Computed values

[PBE+D3(BJ)] orthorhombic AgBiSCl2 [Cmcm]: harmonic average of the effective mass of holes over crystal directions = 0.877 m_0
[LDA] CsNaGeAs2 [Ima2] (remark: doubtful): harmonic average of the effective mass of holes over crystal directions = 1.573 m_0